formula  space group  system  theory  vacuum work function [eV]
Zn7Cu2La3  C2/m  (100)-oriented surface, 13.2 Å film  r²SCAN  3.13